Calculated properties

Q: What does PET-OMat-S (machine-learned potential) give for BaKAs (space group P6$_3$/mmc)?
A: The single-crystal elastic constant C44 is 19.96 GPa, the ν (Hill average) is 0.271, the isotropic aggregate V$_P$ is 3.272 km/s, the S-wave velocity of the polycrystalline material is 1.834 km/s and the θ$_D$^el is 186.8 K.

Q: What does GGA-PBEsol give for Ga5PAs2Sb2 (space group R3m)?
A: The single-crystal elastic constant C44 is 33.21 GPa, the ν (Hill average) is 0.259, the empirical Vickers hardness estimate is 5.382 GPa, the isotropic aggregate V$_P$ is 4.567 km/s, the S-wave velocity of the polycrystalline material is 2.606 km/s and the θ$_D$^el is 297.1 K.

Q: What does HSE06 hybrid DFT give for Mo$_4$Mn (space group R$\bar{3}$m) (remark: not the ground state; doubtful)?
A: The single-crystal elastic constant C44 is 93.34 GPa, the ν (Hill average) is 0.331, the isotropic aggregate V$_P$ is 5.864 km/s, the S-wave velocity of the polycrystalline material is 2.951 km/s and the θ$_D$^el is 396.1 K.

Q: What does PET-OMat-S (machine-learned potential) give for LuMnNO (space group P4/mmm) (remark: not the ground state)?
A: The single-crystal elastic constant C44 is 100.0 GPa, the ν (Hill average) is 0.233, the isotropic aggregate V$_P$ is 5.853 km/s, the S-wave velocity of the polycrystalline material is 3.453 km/s and the θ$_D$^el is 490.7 K.

Task: estimate the SevenNet-0 (machine-learned potential) result for CaPbSeO6 (space group P312).
Answer: single-crystal elastic constant C44 32.25 GPa, ν (Hill average) 0.314, isotropic aggregate V$_P$ 5.013 km/s, S-wave velocity of the polycrystalline material 2.608 km/s and θ$_D$^el 362.1 K

Task: estimate the PET-OMat-S (machine-learned potential) result for TaMoWC$_3$ (space group P$\bar{6}$).
Answer: single-crystal elastic constant C44 185.7 GPa, ν (Hill average) 0.240, isotropic aggregate V$_P$ 6.904 km/s, S-wave velocity of the polycrystalline material 4.039 km/s and θ$_D$^el 602.9 K

Q: What does GGA-PBEsol give for PdTiGe (space group P6$_3$/mmc)?
A: The single-crystal elastic constant C44 is 39.99 GPa, the ħω_p (directional average) is 4.749 eV, the in-plane Drude plasma frequency is 3.111 eV, the ω$_p$ ∥ c is 6.950 eV, the directionally averaged resistivity–mean free path product is 9.257 10⁻¹⁶ Ω m² and the ρλ figure of merit for basal-plane transport is 21.56 10⁻¹⁶ Ω m².

Q: What does GGA-PBEsol give for Hg$_5$SSe$_2$Te$_2$ (space group R3m)?
A: The single-crystal elastic constant C44 is 11.81 GPa, the ν (Hill average) is 0.369, the isotropic aggregate V$_P$ is 2.875 km/s, the S-wave velocity of the polycrystalline material is 1.308 km/s and the θ$_D$^el is 140.8 K.

Task: estimate the PET-MAD-S 1.6 (machine-learned potential) result for Ga$_2$Sc$_2$Y$_3$N$_7$ (space group R$\bar{3}$m).
Answer: single-crystal elastic constant C44 87.10 GPa, ν (Hill average) 0.302, isotropic aggregate V$_P$ 7.032 km/s, S-wave velocity of the polycrystalline material 3.748 km/s and θ$_D$^el 542.4 K

Task: estimate the PET-MAD-S 1.6 (machine-learned potential) result for ZrSi$_3$C$_4$ (space group P$\bar{4}$m2) (remark: doubtful: the cell is unstable against strain in DFT).
Answer: single-crystal elastic constant C44 71.26 GPa, ν (Hill average) 0.289, isotropic aggregate V$_P$ 8.947 km/s, S-wave velocity of the polycrystalline material 4.871 km/s and θ$_D$^el 712.4 K

Task: estimate the rVV10 result for Ge2InSbSe5 (space group R3m).
Answer: single-crystal elastic constant C44 8.07 GPa and ν (Hill average) 0.344

Q: What does SevenNet-0 (machine-learned potential) give for Ga$_3$Ti$_4$ (space group P6/mmm)?
A: The single-crystal elastic constant C44 is 43.98 GPa, the ν (Hill average) is 0.333, the isotropic aggregate V$_P$ is 5.562 km/s, the S-wave velocity of the polycrystalline material is 2.782 km/s and the θ$_D$^el is 365.2 K.